First-principles data

Sn2GeSi11 (P1)
functional: GAM
electronic density of states near the Fermi level (within about 0.4 eV): 0.125 states/eV per atom

Zr3FeAl3Si2 (P31m)
functional: DFT (LDA)
electronic density of states near the Fermi level (within about 0.4 eV): 0.656 states/eV per atom

Si4GeSn3 (R3)
functional: SCAN
electronic density of states near the Fermi level (within about 0.4 eV): 0.244 states/eV per atom

BaPdGa6 (P4/mmm), neutral Ga-on-Pd antisite defect (Ga(Pd)), 32-atom cell
functional: SOGGA11
electronic density of states near the Fermi level (within about 0.4 eV): 0.286 states/eV per atom

YNbAsO (P4/nmm), neutral Nb vacancy (V(Nb)), 32-atom cell
functional: r2SCAN+rVV10
electronic density of states near the Fermi level (within about 0.4 eV): 0.304 states/eV per atom

Ir2AuTe4 (Fd-3m), neutral Te vacancy, 56-atom cell
functional: hybrid DFT (HSE06)
electronic density of states near the Fermi level (within about 0.4 eV): 0.295 states/eV per atom

WMo3Cu2Al10 (Cmmm)
functional: hybrid DFT (HSE06)
electronic density of states near the Fermi level (within about 0.4 eV): 0.076 states/eV per atom

Au3Cu4InSn8 (P3m1), neutral Sn vacancy (V(Sn)) (site 4 of 8), 48-atom cell
functional: DFT-PBEsol
electronic density of states near the Fermi level (within about 0.4 eV): 0.408 states/eV per atom

Hf3Te2 (I4/mmm), Re substituting for Hf (10-fold site), 1 in 15
functional: DFT (r2SCAN)
electronic density of states near the Fermi level (within about 0.4 eV): 0.400 states/eV per atom

1T-niobium ditelluride, Pb replacing Nb (Pb(Nb)), 11.1% Pb
functional: DFT (LDA)
remark: doubtful: the cells may differ in a second way, such as a distortion that only some of them made, so their differences needn't come from the stated change
electronic density of states near the Fermi level (within about 0.4 eV): 0.517 states/eV per atom

Ba2Ga3Sn5 (C222), Sb replacing Sn (Sb(Sn)) (site 1 of 4), 1 in 15
functional: hybrid DFT (HSE06)
electronic density of states near the Fermi level (within about 0.4 eV): 0.349 states/eV per atom

Ta2CrFe (Fm-3m)
functional: DFT (LDA)
electronic density of states near the Fermi level (within about 0.4 eV): 0.754 states/eV per atom